Q: What does DD-PBE0 on HSE06 geometries give for N on O's site in MgO [Fm-3m] (charge +2, spin 1/2, about C2v symmetry, nucleus: Mg with 5 O at 1.93 to 2.16 Å and 1 N at 1.98 Å, 1.98 Å from the atom with the most spin, mean of 2 alike) (remark: this charge is never the stable one; the isotropic part lacks core polarization)?
A: The isotropic ²⁵Mg hyperfine coupling a is 2.18 MHz and the axial ²⁵Mg hyperfine coupling b (A∥ = a + 2b) is -0.30 MHz.